Crystal; Space group; Case; Theory; Remark; Result
Na2LaBiTeS3; Pm; -; r²SCAN; doubtful; directional harmonic mean hole mass ⟨1/m_h*⟩⁻¹ 0.767 m₀
CaGe4O9; No. 5; -; r2SCAN+D3(BJ)-ATM; -; "direction-averaged optical dielectric constant 3.275; static refractive index n(0) averaged over directions 1.810"
AlW2Mo5; No. 139; -; r²SCAN; -; density of states within about 0.2 eV of the Fermi energy 0.650 states/eV per atom
hcp Ag; No. 194; +6.75% shear, axes [0001] and [11-20]; HSE12s; without LO-TO splitting; ω_max(Γ) 163 1/cm